Computed values

formula  space group  theory  shear modulus μ [GPa]  Young's modulus of elasticity [GPa]  expt.
Tl3AgTe2  P2_1/c  r2SCAN+rVV10  10  28  -
Fe3Al2Si3O12  Ia-3d  r2SCAN+U  96  245  shear modulus 98 GPa (garnet, 298 K), Young's modulus 241.8 GPa (almandine)
TlNbO4  C2/c  r²SCAN  40  108  -
Ba2MnO3  C2/c  r2SCAN+U  36  93  -